Calculated properties

defect chalcopyrite cadmium indium telluride by r2SCAN meta-GGA -> density-of-states mass of the electrons 0.13 mₑ, electron mass in the lightest direction 0.12 mₑ, electron mass in the heaviest direction 0.20 mₑ, electrons' distance to the next band at their edge 0.60 eV, density-of-states mass of the holes 1.15 mₑ, hole mass in the lightest direction 0.47 mₑ; vs measured: electron mass 0.15 m_e (approximate, nearly independent of composition across the CdIn2Se4-CdIn2Te4 alloys, thermoelectric power)
Cu₂SrGeSe₄ (Ama2) by r2SCAN+rVV10 -> density-of-states mass of the electrons 0.37 mₑ, electron mass in the lightest direction 0.35 mₑ, electron mass in the heaviest direction 0.42 mₑ, electrons' distance to the next band at their edge 1.07 eV, density-of-states mass of the holes 1.04 mₑ, hole mass in the lightest direction 0.77 mₑ
Ga₂InSe₂S (P1) by r2SCAN+rVV10 -> density-of-states mass of the electrons 0.16 mₑ, electron mass in the lightest direction 0.16 mₑ, electron mass in the heaviest direction 0.17 mₑ, electrons' distance to the next band at their edge 0.60 eV, density-of-states mass of the holes 0.83 mₑ, hole mass in the lightest direction 0.16 mₑ
trigonal trimagnesium diarsenide by r2SCAN meta-GGA -> density-of-states mass of the electrons 0.64 mₑ, electron mass in the lightest direction 0.25 mₑ, electron mass in the heaviest direction 0.36 mₑ, electrons' distance to the next band at their edge 3.76 eV, density-of-states mass of the holes 0.62 mₑ, hole mass in the lightest direction 0.13 mₑ
GaMg₂Te₂I₃ (P3m1) by r2SCAN+rVV10 -> density-of-states mass of the electrons 0.30 mₑ, electron mass in the lightest direction 0.14 mₑ, electron mass in the heaviest direction 2.82 mₑ, electrons' distance to the next band at their edge 2.25 eV, density-of-states mass of the holes 2.89 mₑ, hole mass in the lightest direction 0.95 mₑ
Sn₂K₂O₃ (Pmmn) by r2SCAN meta-GGA -> density-of-states mass of the electrons 0.70 mₑ, electron mass in the lightest direction 0.28 mₑ, electron mass in the heaviest direction 1.03 mₑ, electrons' distance to the next band at their edge 0.05 eV, density-of-states mass of the holes 0.27 mₑ, hole mass in the lightest direction 0.21 mₑ
antimony(III) bromide (Pnma) by r2SCAN+D3 -> density-of-states mass of the electrons 2.516 mₑ, electron mass in the lightest direction 0.645 mₑ, electron mass in the heaviest direction 1.793 mₑ, electrons' distance to the next band at their edge 0.46 eV, density-of-states mass of the holes 3.208 mₑ, hole mass in the lightest direction 1.448 mₑ
PdFeLa₂O₆ (C2/m) by r2SCAN meta-GGA -> density-of-states mass of the electrons 1.08 mₑ, electron mass in the lightest direction 0.41 mₑ, electron mass in the heaviest direction 16.1 mₑ, electrons' distance to the next band at their edge 1.09 eV, density-of-states mass of the holes 1.15 mₑ, hole mass in the lightest direction 0.40 mₑ